According to r2SCAN+rVV10, a neutral Bi atom on Si's site in Cl-covered Si(001)-2×1 (slab model with a 2.36 nm² lateral cell) has an average Bi–host bond length in the topmost atomic layer of 2.76 angstrom, a ⟨d(Bi–host)⟩ for Bi in atomic layer 2 of 2.70 angstrom, a mean length of the Bi atom's bonds to the host (in the third atomic layer (between the dimer rows)) of 2.66 Å, a mean length of the Bi atom's bonds to the host (in the third atomic layer (under a dimer row)) of 2.65 Å, a mean length of the Bi atom's bonds to the host (in the fourth atomic layer (between the dimer rows)) of 2.66 Å and a mean length of the Bi atom's bonds to the host (in the fourth atomic layer (under a dimer row)) of 2.62 Å.